At the DFT (r2SCAN) level, LaSnBi (Cmcm) shows a mass density of 8.17 g/cm³, an energy relative to competing phases of 38 meV atom⁻¹, a crystal binding energy relative to isolated atoms of 3.99 eV atom⁻¹ and a density of states at the Fermi level of 0.34 per eV per atom.
According to r2SCAN+rVV10, SrPbAlGeO6 (F-43m) has a heat of formation of -2.3 eV atom⁻¹.
According to ensemble Monte Carlo (on r2SCAN's valleys corrected by HSE06), Li3MgGeP3 (Cm) (bands: hse06, direction: fastest, kelvin: 300, field: 100, length: 50) (remark: with couplings borrowed from higher states) has an electron drift velocity v_d at E = 100 kV/cm of 1.86 10⁷ cm/s, an average energy per electron in an electric field of 100 kV/cm of 0.180 eV, a transient electron drift velocity averaged over the initial 50 nm at 100 kV/cm of 1.85 10⁷ cm/s and a MC-simulated electron mobility μ_n along the applied field of 450 cm² V⁻¹ s⁻¹.
At the DFT (PBEsol) level, WCoPt (Imm2) shows a bulk elastic modulus of 310 GPa.
According to DFT (r2SCAN), Ba3Zn7O10 (Cmc21) has an atomic volume of 14 Å³/atom.
According to DFT (r2SCAN), LiNbO3 (Pna21) has a mass density of 4.60 g/cm³, an energy relative to competing phases of 31 meV atom⁻¹ and a crystal binding energy relative to isolated atoms of 6.07 eV atom⁻¹. When LiNbO3 (R3c) is measured, the density is 4.64 g/cm³ (298 K).
According to DFT (r2SCAN), LiNiAl2 (Fm-3m) has a mass density of 4.00 g/cm³, an energy relative to competing phases of -15 meV atom⁻¹, a crystal binding energy relative to isolated atoms of 3.83 eV atom⁻¹ and a density of states at the Fermi level of 0.25 per eV per atom.
At the DFT (r2SCAN) level, Zr6S (F222) shows a net magnetic moment μ of 0.0 μB/atom.
At the PBEsol+DMFT at 600 K with no U on the anions, paramagnetic, at long wavelengths level, Sr4Fe4O11 (Cmmm) (double counting: following, bands: pbesol, kelvin: 600, wavelength: 633) shows a DMFT refractive index n in the long-wavelength limit of 3.20.
At the derived from AMSET without the carriers' screening of phonons (r2SCAN's bands fitted to HSE06's, with spin-orbit coupling), and from the phonons' Boltzmann equation (r2SCAN) level, Ag2HgSiTe4 (I-4) (temperature: 300) shows a dimensionless figure of merit at 600 K, optimized over hole concentration, with the phonon thermal conductivity scaled from 300 K of 1.48.
According to DFT (r2SCAN), the (121) face of Rb3Te (Pnma) has an electron work function of 1.9 eV.
At the r2SCAN+rVV10 level, HgAsP (P41212) shows a bulk elastic modulus of 58 GPa.
At the DFT (PBEsol) level, CuPdTe2 (P-3m1) shows a heat of formation of -0.2 eV atom⁻¹.
According to r2SCAN+U, HgCo2O4 (Fd-3m) has a bulk elastic modulus of 204 GPa.
At the r2SCAN with the coupling to phonons level, Zr5N4 (Cmmm) shows a linear specific heat coefficient at the r2SCAN level of 25.37 mJ/(mol K²).
At the DFT (r2SCAN) level, SnGeSi4 (P2/m) shows a bulk elastic modulus of 75 GPa.